{"formula": "GeSb4Se7", "sg": "P-3m1", "case": "+0.5% uniaxial strain along [1-100]", "xc": "r²SCAN+rVV10", "energy relative to the unstrained cell [meV/atom]": 0.148, "uniaxial stress, positive in tension [GPa]": 0.379}
{"formula": "Co2PtPdNi4", "sg": "Pmm2", "xc": "DFT-LDA", "density of states within about 0.2 eV of the Fermi level [states/eV per atom]": 1.536, "spin polarisation near the Fermi level [%]": -74.95, "largest spin moment on one atom [μB]": 1.767}
{"formula": "Mg2AlBiO6", "sg": "R3", "xc": "HSE06+BSE", "median energy of the optical transitions [eV]": 8.108}
{"formula": "PdTeI2", "sg": "P21/m", "xc": "DFT-LDA", "energy of formation [eV/atom]": -0.6}
{"formula": "V2Au", "sg": "C2/m", "xc": "vdW-DF-cx", "density of states within about 0.2 eV of the Fermi level [states/eV per atom]": 1.008}
{"formula": "CuAl2S3I", "sg": "Cm", "case": "uniaxial strain ∥ [100]: +4.5%", "xc": "GGA-PBEsol", "volume [Å³/atom]": 22}
{"formula": "Ga2In4AsSb5", "sg": "Pmm2", "xc": "r²SCAN", "elastic Debye temperature [K]": 225.1}
{"formula": "La5CoSn", "sg": "P4/mmm", "xc": "HSE", "density of states within about 0.2 eV of the Fermi level [states/eV per atom]": 0.758}
{"formula": "ScGe3O6H3", "sg": "R3m", "case": "at 1.5 GPa", "xc": "r²SCAN", "hole mass (harmonic mean over directions) [m_e]": 3.485}
{"formula": "B5AlP5As", "sg": "P3m1", "case": "uniaxial strain ∥ [11-20]: -3%", "xc": "GGA-PBEsol", "volume [Å³/atom]": 13}
{"formula": "Zr2Ag2ZnF14", "sg": "C2/m", "xc": "HSE", "lattice constant a [Å]": 9.100, "lattice constant b [Å]": 6.667, "lattice constant c [Å]": 9.186, "density [g/cm³]": 4.347, "mean distance to the nearest neighbour [Å]": 2.035, "β of the conventional cell [°]": 89.98}
{"formula": "C19H14F6N2", "sg": "P-1", "case": "at 1 GPa", "xc": "HSE06+D3", "remark": "doubtful", "hole mass (harmonic mean over directions) [m_e]": 4.264}
{"formula": "Zr5MoCu2", "sg": "I4/mmm", "xc": "GGA-PBEsol", "energy of formation [eV/atom]": 0.0}
{"formula": "Cu2HgSiS4", "sg": "I-42m", "xc": "r²SCAN+D3(BJ)", "remark": "doubtful: it includes the strain energy of another functional's geometry", "energy of formation [eV/atom]": -0.5}
{"formula": "cesium hexachloroniobate(V)", "sg": "R-3m", "xc": "GGA-PBEsol", "energy of formation [eV/atom]": -1.6}
{"formula": "LaAuO2", "sg": "Pnnm", "case": "+1% biaxial strain in the (010) plane", "xc": "mBJ", "remark": "doubtful", "hole mass (harmonic mean over directions) [m_e]": 1.303}